crystal, symmetry, system, functional, remark, result
Zn2AsH, P4/mmm, -, PET-OMAD-S (machine-learned potential), -, K0 84 GPa
NbO6RuSr2, I4/m, -, PBEsol, -, a-axis lattice constant 5.576 Å; unit-cell parameter c 7.949 Å; ρ_calc 6.252 g/cc; average nearest-neighbor distance 2.111 Å
O9Pb3Ti2Zr, P4mm, (001) in-plane biaxial strain of -1.5%, SevenNet-l3i5 (machine-learned potential), doubtful: it relaxed to a cell whose proportions differ from the given one's by over 8%, atomic volume 14.6 A^3/atom
AuGaTe2, R3m, -, r2SCAN, doubtful: it includes the strain energy of another functional's geometry, formation energy -0.21 eV/atom
HfZr2Ti2N5, I4/mmm, +2.4% biaxial strain in the (110) plane, PBE, -, atomic volume 11.6 A^3/atom
YF3, Fm-3m, on the lattice of BiF3, mBJ, -, calculated direct band gap 6.237 eV
NaHF2, R-3m, "-3.6% uniaxial strain along [0001], other dimensions held", PBE+D3(BJ), -, calculated electronic band gap 6.93 eV
Al2BN3, -, "two-dimensional crystal, in-plane strain: -1%, biaxial", PBE, -, lowest zone-centre optic mode frequency (negative when imaginary) 163.5 1/cm